compound & space group & theory & remark & volume [A^3/atom] \\
\hline
Ir4Mn & I4/m & MACE-MPA-0 (machine-learned potential) & not the ground state & 14 \\
Li16Au3Cu & I4/m & DFT-r2SCAN & - & 16 \\